First-principles data

[DFT (r2SCAN)] Mo (space group Im-3m), ordered substitutional alloy with Si occupying 1/16 of the Mo sites, neutral Mo15Si supercell, space group Pm-3m, uniaxial tension along [100], transverse stresses relaxed: lateral strain ε_lat parallel to [010] at 1% axial extension = -0.3 %, lateral strain ε_lat parallel to [010] at 2.5% axial extension = -0.7 %, lateral strain ε_lat parallel to [010] at 5% axial extension = -1.3 %, lateral strain ε_lat parallel to [010] at 7.5% axial extension = -2.0 %, lateral strain ε_lat parallel to [010] at 10% axial extension = -2.8 %, lateral strain ε_lat parallel to [010] at 12.5% axial extension = -3.6 %
[DFT (r2SCAN)] NbAl3 (space group I4/mmm), D022 structure, [111] tensile loading, all other stress components relaxed to zero: lateral strain ε_lat parallel to [1-10] at 1% axial extension = -0.1 %, lateral strain ε_lat parallel to [1-10] at 2.5% axial extension = -0.3 %, lateral strain ε_lat parallel to [1-10] at 5% axial extension = -0.5 %, lateral strain ε_lat parallel to [1-10] at 7.5% axial extension = -0.6 %, lateral strain ε_lat parallel to [1-10] at 10% axial extension = -0.7 %, lateral strain ε_lat parallel to [1-10] at 12.5% axial extension = -0.9 %
[DFT (r2SCAN)] W (space group Im-3m), ordered substitutional alloy with Se occupying 1/16 of the W sites, neutral W15Se supercell, space group Pm-3m, uniaxial tension along [100], transverse stresses relaxed: lateral strain ε_lat parallel to [010] at 15% axial extension = -4.7 %, lateral strain ε_lat parallel to [010] at 16.2% axial extension = -5.2 %, lateral strain ε_lat parallel to [010] at 17.5% axial extension = -5.7 %
[DFT (r2SCAN)] Ru (space group Fm-3m), uniaxial tension along [100] superimposed on a constant hydrostatic tensile stress of 2 GPa, other stress components relaxed, stress and strain relative to the hydrostatic state (remark: past the first instability in r2SCAN): lateral strain ε_lat parallel to [010] at 22.5% axial extension = -4.9 %, lateral strain ε_lat parallel to [010] at 25% axial extension = -5.3 %, lateral strain ε_lat parallel to [010] at 27.5% axial extension = -5.8 %, lateral strain ε_lat parallel to [010] at 30% axial extension = -6.2 %